1. the gas-phase abstraction IrCl3 + H → IrCl2 + HCl: r2SCAN-D4//ωB97X-D3(BJ) (remark: the same calculation in ωB97M-V missed its lab check on activation energies; the saddle lies below the separated products; strong spin-orbit coupling is left out) ΔH‡ for the quartet channel at T = 298 K referenced to the isolated reactants -175.3 kJ/mol
2. gas-phase reaction SiCl3(NEt2) → SiCl3(NHEt) + C2H4: CCSD(T)//PBE0-D3(BJ) (remark: not checked against measurements) single-step barrier height in enthalpy at 298 K 306.6 kJ/mol
3. gas-phase reaction Ta(NEtMe)5 → TaH(NEtMe)4 + MeN=CHMe: r2SCAN-D4//PBE0-D3(BJ) (remark: not checked against measurements) single-step barrier height in enthalpy at 298 K 153.1 kJ/mol
4. gas-phase reaction SnH3I → SnH2 + HI: PBE0-D3(BJ) (remark: not checked against measurements; the saddle lies below the separated products) single-step barrier height in enthalpy at 298 K 165.6 kJ/mol, one-step entropy change on activation at 298 K and 1 bar 13 J/(mol K)
5. gas-phase reaction AlH2(iBu) → AlH3 + Me2C=CH2: CCSD(T)//PBE0-D3(BJ) (remark: the same calculation in ωB97M-V missed its lab check; the saddle lies below the separated products) single-step barrier height in enthalpy at 298 K 98.0 kJ/mol
6. gas-phase reaction Ti(NEt2)4 → TiH(NEt2)3 + EtN=CHMe: r2SCAN-D4//PBE0-D3(BJ) (remark: not checked against measurements) single-step barrier height in enthalpy at 298 K 181.2 kJ/mol
7. gas-phase reaction HfCl3(NEt2) → HfHCl3 + EtN=CHMe: ωB97M-V//PBE0-D3(BJ) (remark: not checked against measurements; the saddle lies below the separated products) single-step barrier height in enthalpy at 298 K 167.7 kJ/mol, ΔG‡ (298 K, 1 bar), one step 172 kJ/mol, ΔG‡ (500 K, 1 bar), one step 172 kJ/mol, ΔG‡ (700 K, 1 bar), one step 173 kJ/mol
8. gas-phase oxidative addition Ru(PhEt) + CH3OH → RuH(CH3O)(PhEt), PhEt: ethylbenzene: PBE0-D3(BJ)//ωB97X-D3(BJ) (ωB97X-V for some structures) (remark: the same calculation in ωB97M-V missed its lab check on activation energies) activation enthalpy at 298 K relative to the separated reactants on the triplet surface 23.3 kJ/mol